| formula | symmetry | method | remark | result |
|---|---|---|---|---|
| RuPdZnSn | No. 47 | r2SCAN | - | resistivity times mean free path along worst axis 15.7 ×10⁻¹⁶ Ω m² |
| Ru2TaGe | No. 139 | r2SCAN | - | quadrupole coupling size (Ta) 36.2 MHz; highest NQR line (Ta) 7.75 MHz; field gradient Vzz (Ge) -0.16 ×10²¹ V/m²; field gradient's asymmetry (Ge) 0.00; quadrupole coupling size (Ge) 0.761 MHz; highest NQR line (Ge) 0.127 MHz |
| K2LiMnBr5 | No. 36 | r2SCAN+U+rVV10 | - | electron mass (along a) 2.3 m_e; electron mass (along b) 18 m_e; electron mass (along c) 35 m_e |
| C13H13O5PW | No. 2 | r2SCAN+rVV10 | - | nearest neighbours (H–C) 1.08 Å; nearest neighbours (C–O) 1.15 Å; nearest neighbours (C–P) 1.82 Å; nearest neighbours (W–C) 1.98 Å |
| Ca2NiPtSn4 | No. 38 | r2SCAN | - | electrons per atom (filled shells, Sn 5p) 3.0; band centre from the Fermi level (filled shells, Sn 5p) -3.28 eV |
| CaRhIn4 | No. 51 | r2SCAN | metallic, and in good metals electrons carry most of the heat | electronic thermal conductivity by Wiedemann Franz at 300 K 40 W/(m K); bulk over shear modulus 1.78; longitudinal sound speed 4.06 km/s; transverse sound speed 2.30 km/s; mean sound speed 2.56 km/s; Debye temperature 268 K; minimum lattice thermal conductivity 0.60 W/(m K) |
| Sc4Rh2PdSn | R-3m | r2SCAN | - | mean Bader charge (Sc) 1.55 e; mean Bader charge (Rh) -1.73 e; mean Bader charge (Pd) -1.53 e; mean Bader charge (Sn) -1.21 e |
| NaZnCrF6 | No. 163 | r2SCAN+U | - | theoretical band gap 4.23 eV |